| compound | symmetry | case | method | result |
|---|---|---|---|---|
| tetragonal PdTiZr | P4/mmm | neutral vacant Zr site, 54-atom cell | DFT-HSE06 | DOS near EF (about ±0.4 eV) 0.596 states/eV per atom |
| tetragonal BiCuAu5 | P4/mmm | Zn dopant on a Cu site, 1 in 4 | DFT-HSE06 | DOS near EF (about ±0.4 eV) 0.300 states/eV per atom |
| orthorhombic Zn2Ti2InSc3N2 | Fmmm | - | DFT (LDA) | DOS near EF (about ±0.4 eV) 0.670 states/eV per atom |
| monoclinic Ti2Hf5C7 | C2/m | - | r2SCAN+SOC | DOS near EF (about ±0.4 eV) 0.130 states/eV per atom |
| tetragonal Rh7ScCa2P3 | I-4m2 | - | DFT-PBEsol | DOS near EF (about ±0.4 eV) 0.616 states/eV per atom |
| BaZnIn | C2/m | neutral In interstitial, 24-atom cell | r2SCAN+SOC | DOS near EF (about ±0.4 eV) 0.503 states/eV per atom |
| PbVO3 | P4mm | N substituting for O (1-fold site), 4.17% N | DFT-PBEsol | DOS near EF (about ±0.4 eV) 0.395 states/eV per atom; spin polarization P close to the Fermi level 87.37 %; net spin magnetic moment per cell 6.998 μ_B; largest local spin magnetic moment μ_spin 0.944 μ_B |
| hexagonal ZrO | P-62m | Sb dopant on a Zr site (6-fold site), 16.7% Sb | r2SCAN+SOC | DOS near EF (about ±0.4 eV) 0.275 states/eV per atom |
| HfPd9Sn2 | P4/mmm | neutral Pd vacancy (site 3 of 4), 24-atom cell | r2SCAN+SOC | DOS near EF (about ±0.4 eV) 0.256 states/eV per atom |
| tetragonal Ag2LaSi2 | I4/mmm | Ga dopant on a Si site, 1 in 10 | DFT-PBEsol | DOS near EF (about ±0.4 eV) 0.286 states/eV per atom |
| Ti9Al3C2N | P-3m1 | - | DFT-PBEsol | DOS near EF (about ±0.4 eV) 0.778 states/eV per atom; energy relative to the composition-weighted average of Ti3AlN and Ti3AlC in their Pm-3m forms -1.161 meV atom⁻¹ |
| hexagonal Ga2Mo2C | P63/mmc | Re dopant on a Mo site, 1 in 16 | DFT-r2SCAN | DOS near EF (about ±0.4 eV) 0.377 states/eV per atom |
| trigonal TiZr5N6 | P-3m1 | - | HSEsol | DOS near EF (about ±0.4 eV) 0.294 states/eV per atom |
| trigonal AgNi2Te3 | P-3m1 | I dopant on a Te site, 1 in 18 | HSE12s | DOS near EF (about ±0.4 eV) 0.171 states/eV per atom |
| cubic AlZnAgSc | F-43m | Ga dopant on an Al site, 1 in 8 | DFT-HSE06 | DOS near EF (about ±0.4 eV) 0.262 states/eV per atom |
| VWMo2Si8 | Cmm2 | - | DFT-HSE06 | DOS near EF (about ±0.4 eV) 0.219 states/eV per atom |